{"compound": "SnPbSi8Ge8C2", "space_group": "P1", "method": "r²SCAN", "calculated bandgap energy [eV]": 0.00}